First-principles data

triclinic ordered In1.5Ga0.5S2Te in P1, triclinic | SCAN+rVV10 | energy of mixing from Ga2S2Te and In2S2Te in the Cc structure: 4.661 meV/atom